Within r2SCAN+rVV10//rev-vdW-DF2, the CCCCC_ad → CCCC_ad + C$_{ad}$ step on the Si-terminated PtSi(011) slab (bulk cell with b < a < c) (remark: the same calculation in rev-vdW-DF2 missed its lab check; a much lower path may exist) is found to have an E$_{a}$ from the adsorbed reactant of 2.34 eV. the surface reaction CH$_{2}$CH_ads → CH$_{2}$C_ads + H_ads on single-crystal Ir(111) was studied in r2SCAN+rVV10//rev-vdW-DF2 (remark: the same calculation in rev-vdW-DF2 missed its lab check), where its E$_{a}$ from the adsorbed reactant equals 0.04 eV.